First-principles data

Within r2SCAN+rVV10, vacancy-compensated HfO₂:Sr (space group Pca21, 6.25 at.% Sr on a cation basis, 3.12% of O sites empty, dopants filling neighboring cation planes ⊥ c in turn) (stress-free, Hf30Sr2O62 cell, uniform polarization reversal with the polar and spacer layers swapping roles) is found to have a volume per cation at the transition state of 33.98 Å3 and a calculated band gap Eg (at the transition state) of 4.37 eV.
Pt on La's site in hexagonal La2O3 (space group P-3m1) was studied in r2SCAN (remark: the spin is unsure), where its number of singly occupied orbitals in the -3 charge state equals 0.0, its Pt local moment for q = +6 (PAW sphere) equals 0.79 Bohr magnetons, its Pt local moment for q = +5 (PAW sphere) equals 0.66 Bohr magnetons, its Pt local moment for q = +4 (PAW sphere) equals 0.37 Bohr magnetons and its Pt local moment for q = +2 (PAW sphere) equals 0.43 Bohr magnetons.
Within r2SCAN+rVV10, a wurtzite Al₀.₆₇Sc₀.₃₃N(0001) film sandwiched between Ti-terminated TiN(111) electrodes under short-circuit conditions (8 cation planes thick, ordered alloy with zigzag chains of the rarer cation, rock-salt TiN strained to fit the film, abrupt single-domain model, with W in place of the metal of the electrode's first plane at its top interface, polarized toward the top interface) (remark: not checked against measurements) is found to have a mean bulk cation–anion polar displacement along the out-of-plane direction of 0.50 angstrom.
Within RPBE//r2SCAN+rVV10, the reaction N-H* + VCl4 → N-VCl3* + HCl (first ligand exchange) on β-Si₃N₄(0001) surface with 6.0 NH₂/nm² and 6.0 NH/nm² (1.50 nm² cell) (remark: r2SCAN+rVV10 missed its lab check on barriers; a lower path may exist; other bonds change too) is found to have an activation energy of the reverse reaction starting from the adsorbed products of 1.23 eV.
Within r2SCAN+rVV10, the band of the up-and-down vibration of H bonded to three Ru (one mode per cell) at the reacting site after the step MeOH → OMe* + H* (MeOH dissociates at a bond to H) on Ru(0001), with a quarter layer of O in hcp hollows (2×2) (1.0 nm² cell) (remark: not checked against measurements; the product may have lower forms) is found to have an infrared intensity per cell for polarization perpendicular to the surface of 1.4 km/mol.
Within r2SCAN+rVV10, the removal of one surface atom as GaF3(g) on GaN(101̄0) carrying 4.1 × 10¹⁴ HF cm⁻² on a termination of one NH₂ per top Ga and one H per top N (0.99 nm² cell) (remark: not checked against measurements; an upper bound) is found to have a lowest removal energy found among the sites, with any ligands supplied by the surface of 5.69 eV.
The reaction H(g) + SiH3* → SiH2* + H2(g) (abstraction by a radical) at a surface Si atom on otherwise H-covered 4H-SiC(0001) (a neighbouring Si bears H, 0.98 nm² cell) was studied in r2SCAN+rVV10 (remark: this method missed its lab check on barriers; no saddle was found), where its E_act, measured from the start of the reaction coordinate equals 0.00 eV and its maximum uphill energy along the full pathway through desorption, from any state to any later one equals 0.03 eV.
A vanadium substitutional on zinc in wurtzite ZnO (net spin 0 μB at charge +3 and 1 μB at charge +2) was studied in HISS (remark: such values missed their lab check), where its photoluminescence linewidth at 0 K for recombination of a conduction-band electron with the defect in charge state +3 equals 0.58 eV.
AlH(CH3)Cl adsorbed on Al-terminated Ni2Al3(10-11) was studied in rev-vdW-DF2, where its adsorbate Al–H bond length equals 1.81 angstrom.
The reaction Si-C + H2S → Si-SH + H-C of one molecule with one Si-C bond in hydrogen-free silicon oxycarbide glass with 9 atomic percent carbon (simulated as Si₄₂C₁₀O₆₄) (mean over 3 typical bonds) was studied in rev-vdW-DF2 on r2SCAN+rVV10 geometries (remark: the same calculation in r2SCAN+rVV10 missed its lab check on reaction energies; the glass is a bond-switching model; many such bonds gave no path), where its reaction energy ΔE referenced to the isolated molecule and the bare glass, negative if favorable equals 1.14 eV.
Within binary-encounter-Bethe (BEB) theory on G0W0 levels//ωB97X-D3(BJ), gaseous MoBr2(CO)3 (name: dibromotricarbonylmolybdenum) (remark: not checked against measurements; a ground state's spin is unsure) is found to have a Maxwellian electron-impact ionization rate coefficient at Te = 2 eV of 8e-16 m³/s, a Maxwellian electron-impact ionization rate coefficient at Te = 3 eV of 5.8e-15 m³/s, a Maxwellian electron-impact ionization rate coefficient at Te = 5 eV of 3.4e-14 m³/s and a Maxwellian electron-impact ionization rate coefficient at Te = 10 eV of 1.6e-13 m³/s.
a single Mo adatom at a triangular-microfacet step edge (B step) on the (0001) face of Ti was studied in PBEsol (remark: the adatom is metastable, as it's lower once it enters or rearranges the surface; the program warned about an electronic state), where its nearest-neighbour distance to Ti at the foot of the step equals 2.34 angstrom and its Hirshfeld spin moment, absolute value, at the step's foot equals 0.00 Bohr magnetons.
Within r2SCAN+rVV10, an α-In2Se3-type monolayer of GaInS3 (S-Ga-S-In-S from the bottom) (the polar form is the one with its fourfold metal below, in a form with the polarity reversed, on its own relaxed lattice) (remark: not checked against measurements) is found to have a total-energy difference E − E(polar) of 545.43 meV per 5-atom cell.
a short-circuited Mo(110)/Hf₀.₅Zr₀.₅O₂(001)/Mo(110) capacitor with a polar Pca2_1 film (8 cation planes thick, ordered alloy, bcc Mo strained to fit the film, abrupt single-domain model, polarization counted from cubic fluorite, with Sr in place of all the outermost cations and 1 O removed for each outermost cation at its top interface, polarized toward the top interface) was studied in r2SCAN+rVV10 (remark: not checked against measurements; the film became distorted at an interface), where its zero-field out-of-plane polarisation of the structure at the film centre, referenced to the cubic fluorite phase equals 64.5 μC/cm², its displacement field D in the middle of the film equals 66.2 μC/cm², its out-of-plane strain ε33 at the film's midplane (reference: bulk at the same in-plane lattice) equals -1.0 % and its mean bulk cation–anion polar displacement along the out-of-plane direction equals 0.29 angstrom.
An O atom (bonded to 2 Ga and 1 Zn; 2.62 Å from the defect) at interstitial H (charge -1; as a hydroxyl; nearest metals Ga at 2.5 Å, Ga at 2.6 Å, Zn at 2.6 Å, Zn at 2.9 Å and Zn at 3.4 Å) in amorphous Ga-Zn-O with Ga:Zn = 1:1 was studied in r2SCAN (remark: such values missed their lab check; a learned potential made the glass; metals trap two of the electrons; includes a lasting rearrangement of the glass), where its ¹⁷O quadrupole coupling constant (C_Q) equals 5.94 MHz and its η (EFG) equals 0.21.
the intermediate in the aqueous oxidation of the Si-H bond of Si(OSiH3)2(SiH3)-H (a cluster model of silicon's native oxide) by H2O2 with NH3 (3 further explicit waters, etchant at 1 mol/L, its parts already together, multistep oxidation; at this point: adduct) was studied in ωB97M-V/SMD//B3LYP-D4, where its Si-H Wiberg bond order (bond to the leaving group) equals 0.84, its IAO atomic charge at the Si centre equals 1.23 e and its net atomic charge of the leaving H from IAO population analysis equals -0.23 e.
the P63mc phase of GaN incorporating 1.2×10²¹ In atoms per cm³ in place of 2.78% of its Ga atoms (periodic array of neutral dopants, at the undoped r2SCAN lattice, no spin-orbit coupling) was studied in r2SCAN (remark: not checked against measurements), where its v_doped/v_undoped (conduction band velocity, supercell folding corrected, at the filling level for one electron per dopant) equals 0.99, its unfolded conduction-band spectral weight at the Fermi level expected for one electron per dopant equals 98 %, its relative In weight in conduction-band states at the one-electron-per-dopant filling level equals 3.1 % and its CB weight on replaced host atom (undoped, at EF for n = N_dopant) equals 1.0 %.
an intermediate of the gas-phase silylation RhCl(PF3)2 + SiHCl3 → Rh(SiCl3)(PF3)2 + HCl (singlet, whose only reacting bonds are the old Rh-Cl and the new Rh-Si) was studied in r2SCAN-D4//ωB97X-D3(BJ) (remark: not checked against measurements), where its 298 K enthalpy referenced to the isolated reactants equals -102.1 kJ mol⁻¹.
Within optB88-vdW//rev-vdW-DF2, an adlayer of iPr-amd on Al/Cu-terminated θ-CuAl2(101) (1.88 nm² cell, iPr-amd: N,N'-diisopropylacetamidinate) (remark: not checked against measurements) is found to have an average formation energy per adsorbate at a coverage of 0.5 nm⁻², relative to gas-phase CH₄, NH₃ and H₂ of 4.89 eV, an average formation energy per adsorbate at a coverage of 1.1 nm⁻², relative to gas-phase CH₄, NH₃ and H₂ of 4.88 eV and an average formation energy per adsorbate at a coverage of 1.6 nm⁻², relative to gas-phase CH₄, NH₃ and H₂ of 5.00 eV.
Within PBEsol on HSE06 geometries, a cobalt substitutional on hafnium (CoHf) in hafnon (HfSiO₄) (charge +1, spin 3, about C1 symmetry, nucleus: O with 1 Si at 1.72 Å and 1 Hf at 2.41 Å, 2.34 Å from the atom with the most spin) (remark: a lower, rearranged state exists; the ground state is unsure) is found to have a ¹⁷O isotropic hyperfine coupling constant of -13.0 MHz, an anisotropic ¹⁷O hyperfine coupling constant b (A∥ = a + 2b) of -9.54 MHz, a ¹⁷O nuclear quadrupole coupling e²Qq/h of -4.20 MHz and a local spin population from Voronoi analysis of 0.548 electrons.
Within r2SCAN, interstitial iodine (Iᵢ) diffusion in iridium oxide (IrO₂) (space group P4₂/mnm, #136) (remark: not checked against measurements; the small cell strains the interstitial, raising its energy; in at least one functional the barrier is too small to resolve; reaching this path from the most stable site may cost more) is found to have a migration barrier for 3D diffusion without ZPE correction of 1.67 eV and a zero-point-corrected energy barrier to three-dimensional migration of 1.65 eV.
Within ωB97M-V/SMD//B3LYP-D4 with no outer waters, the aqueous conversion of [VF2(OH)2(H2O)2]⁻ (distorted octahedral, triplet) to [VF2(OH)2]⁻ (tetrahedral, triplet) (balanced by liquid water) (remark: not checked against measurements) is found to have a standard ΔG at 25 °C of 6.2 kJ mol⁻¹.
Y on Ca's site in CaF2 (space group Fm-3m) (net spin 1 μB at charge 0 and 0 μB at charge -1, in a metastable form at charge 0) was studied in DD-r2SCAN (remark: one charge is never the lowest (negative U); a lower electronic state was found; such barriers missed their lab check, and real ones can be far lower), where its classical electron capture barrier at charge 0 from the configuration coordinate diagram equals 0.03 eV and its Eb (Marcus), electron capture, q = 0 equals 0.02 eV.
Within rev-vdW-DF2, Ru(CO)₅* on Al/Ru-terminated RuAl(110) (remark: this method missed its lab check on binding energies; a pose with a barely broken bond is lower; some starts fell apart, so it may be short-lived) is found to have a ΔG_ads (harmonic approximation, 200 °C, 10 Pa) of -2.79 eV, a ΔG_ads (harmonic approximation, 300 °C, 10 Pa) of -2.48 eV and a ΔG_ads (harmonic approximation, 400 °C, 10 Pa) of -2.17 eV.
TaAl₃ intermetallic (space group I4/mmm, #139) (D022 structure, under a constant hydrostatic pressure of 4 GPa, in tension along [001], other stresses relaxed, stress and strain counted from the hydrostatic state) was studied in r2SCAN (remark: past the first instability in r2SCAN), where its lowest vibrational frequency of a small supercell strained 17.5% in tension (rigid translations removed, imaginary shown as negative) equals -1.04 THz, its lowest vibrational frequency of a small supercell strained 20% in tension (rigid translations removed, imaginary shown as negative) equals -1.91 THz and its lowest vibrational frequency of a small supercell strained 22.5% in tension (rigid translations removed, imaginary shown as negative) equals -2.59 THz.
the gas-phase silylation reaction ZnCl₂ + Si₂Cl₆ → Zn(SiCl₃)Cl + SiCl₄ was studied in r2SCAN-D4//ωB97X-D3(BJ) (remark: not checked against measurements), where its activation enthalpy at 298 K relative to the separated reactants on the singlet surface equals 139.4 kJ mol⁻¹.
Within r2SCAN, a Ga atom (bonded to 5 O; 3.26 Å from the defect) at interstitial H (charge -1; as a hydroxyl; nearest metals Ga at 2.4 Å, Ga at 2.5 Å, Ga at 2.7 Å, Ga at 3.3 Å and Ga at 3.3 Å) in amorphous Ga2O3 (remark: not checked against measurements; a learned potential made the glass; metals trap two of the electrons; includes a lasting rearrangement of the glass; without the cell's charged background, about 0.2 eV higher per unit of positive charge; with the core hole its sign may differ) is found to have an initial-state Ga 1s core-level binding energy shift relative to the Ga average in the defect-free film of -0.41 eV and a change in the atom's initial-state Ga 1s binding energy on introducing the defect of -0.18 eV.
Within rev-vdW-DF2 on r2SCAN+rVV10 geometries, the reaction Te-O + HF → Te-F + H-O of one molecule with one Te-O bond in amorphous TeO₂ network (at one 2.13 Å bond picked for a low transition state, with the attacked Te bonded to 4 O, and the leaving O to 2 Te at an angle of 112° to the bond) (remark: the same calculation in r2SCAN+rVV10 missed its lab check on reaction energies; a learned potential made the glass; the molecule splits at another bond first) is found to have a reaction energy ΔE referenced to the isolated molecule and the bare glass, negative if favorable of -0.68 eV.
Within HSE06, the carbon-yttrium pair (CAl–YAl) in sapphire (Al₂O₃) (charge 0, spin 1/2, about C1 symmetry, nucleus: Al with 6 O at 1.78 to 2.18 Å, 3.16 Å from the atom with the most spin, mean of 2 alike) (remark: the isotropic part lacks core polarization) is found to have an a_iso(²⁷Al) of 14.7 MHz and a b(²⁷Al) = (A∥ − A_iso)/2 of 1.38 MHz.
Within HSE06, a tin substitutional on magnesium (SnMg) in magnesium oxide (MgO) (space group Fm3̄m, #225) (net spin 1 μB at charge +1 and 0 μB at charge 0) (remark: one charge is never the lowest (negative U); such barriers missed their lab check, and real ones can be far lower) is found to have a classical electron capture barrier at charge +1 from the configuration coordinate diagram of 0.16 eV, an Eb (Marcus), electron capture, q = +1 of 0.14 eV, a height of the crossing point above the initial-state minimum in the configuration coordinate diagram, hole capture at q = 0 of 1.96 eV and a Marcus barrier height for hole trapping at the defect with charge 0 of 1.62 eV.
Within r2SCAN ΔSCF on r2SCAN+rVV10 geometries, a C atom (in C5H7O2; bonded to H and 2 C, and to W of the surface) of the adsorbed product of the step Cu(acac)2 → Cu(acac)* + acac* on pristine W(110) (coverage 0.88 per nm²) (remark: not checked against measurements; the product may have lower forms) is found to have a XPS chemical shift of C 1s vs. C bonded to 4 H in CH₄(g) (adsorbate-free surface work function added) of -1.76 eV, a carbon 1s chemical shift (initial-state part, relative to carbon bonded to 4 H in CH₄ vapour, after adding the work function of the surface without adsorbates) of 2.44 eV and a final-state (FS) term of the C 1s CLS (ref. C bound to 4 H in CH₄ gas, adsorbate-free surface WF added) of -4.20 eV.
Within HSE06, the vacancy-vacancy pair (VZn–VZn) in zinc-blende ZnTe (in its lowest form at each charge) (remark: not checked against measurements) is found to have a V_rel (q = -2, EF = VBM) of -18.8 Å3, a V_rel (q = -2, EF = CBM) of -53.9 Å3, a minimum dE_f/dε over defect orientations for biaxial tensile strain in the (001) plane, q = -2, EF at the VBM of 24 meV/%, a (dE_f/dε_∥)_max over orientations, (001) biaxial strain, tension positive, q = -2, EF = E_VBM of 108 meV/%, a strain derivative of the defect formation energy for uniaxial stress along [110] (tensile strain positive), charge state -2, EF at the VBM, minimum over defect orientations of 6 meV/% and a max ∂E_form/∂ε for [110] uniaxial stress, tension positive, maximum taken over orientations, charge state q = -2, εF = VBM of 85 meV/%.